First-principles data

YSc$_{2}$Ga$_{2}$N$_{5}$ in Imm2, orthorhombic, +0.8% uniaxial strain parallel to [001] | DFT-r2SCAN | calculated min. direct gap 1.412 eV
Ac$_{2}$ZnSn in Fm$\bar{3}$m, cubic | MACE-MPA-0 (machine-learned potential) (remark: without LO-TO splitting) | highest Γ-point phonon frequency 101 1/cm